formula	space group	functional	remark	MgSiP2–ZnSiP2 mixing energy (I-42d endmembers as reference) [meV per atom]
MgZnSi2P4	No. 82	HSE06	doubtful: it includes the strain energy of another functional's geometry	14.89